Calculated properties

K₂Te [Fm3̄m, #225], +1.8% shear strain between [001] and [110] by DFT-PBE => energy relative to the unstrained cell 0.306 meV/atom, shear stress 0.116 GPa
stannite-type Cu₂Se₄SnZn, +1.6% uniaxial strain along [100], other dimensions held by DFT-PBE => energy relative to the unstrained cell 1.327 meV/atom, uniaxial stress, positive in tension 1.175 GPa
In₄SSe₂Te [Fmm2, #42], -3% biaxial strain in the (001) plane, other dimensions held by DFT-r2SCAN => energy relative to the unstrained cell 12.95 meV/atom, mean in-plane stress, positive in tension -2.516 GPa
Br₂I₂InLi [P2/m, #10], +2% biaxial strain in the (100) plane, other dimensions held by PBE+D3(BJ) => energy relative to the unstrained cell 3.315 meV/atom, mean in-plane stress, positive in tension 0.906 GPa
AgCu [P3m1, #156], -2.25% biaxial strain in the (11-20) plane, other dimensions held by DFT-PBEsol (remark: doubtful) => energy relative to the unstrained cell 14.31 meV/atom
AsBi₄ITe₄ [C2/m, #12], +3% biaxial strain in the (100) plane, other dimensions held by PET-OMat-S+D3(BJ) (machine-learned potential) => energy relative to the unstrained cell 15.34 meV/atom, mean in-plane stress, positive in tension 2.278 GPa
h-MgO, +2.25% uniaxial strain along [0001] by MACE-MPA-0 (machine-learned potential) => energy relative to the unstrained cell 3.392 meV/atom, uniaxial stress, positive in tension 4.154 GPa
S₃SeSn₂ [Pmc2₁, #26], +2.4% uniaxial strain along [010] by PBE+D3(BJ) => energy relative to the unstrained cell 4.180 meV/atom, uniaxial stress, positive in tension 2.414 GPa
LaSSbZn [P4/nmm, #129], -4.5% biaxial strain in the (100) plane by DFT-PBE => energy relative to the unstrained cell 13.21 meV/atom, mean in-plane stress, positive in tension -1.958 GPa
In₆Se₇ [P2₁/m, #11], +1% uniaxial strain along [100] by SevenNet-0 (machine-learned potential) => energy relative to the unstrained cell 0.322 meV/atom, uniaxial stress, positive in tension 0.375 GPa
BaLaO₆RuSr [R3, #146], -4.5% biaxial strain in the (0001) plane, other dimensions held by SevenNet-l3i5+D3(BJ) (machine-learned potential) => energy relative to the unstrained cell 64.92 meV/atom, mean in-plane stress, positive in tension -16.75 GPa
KRbS₃ [Cmc2₁, #36], +1.5% uniaxial strain along [001] by DFT-PBEsol => energy relative to the unstrained cell 0.247 meV/atom, uniaxial stress, positive in tension 0.234 GPa